DFT results

CsO(110) surface in Cmce, #64, 8.0 Å film; HSE; specific surface energy: 0.19 J m⁻²
Sr<sub>5</sub>Cu<sub>2</sub>O<sub>8</sub> in I4/mmm, #139, neutral boron interstitial defect, 45-atom cell, from the pure elements; optB86b-vdW (remark: doubtful: it includes the strain energy of another functional's geometry); ΔE<sub>f</sub>: -3.52 eV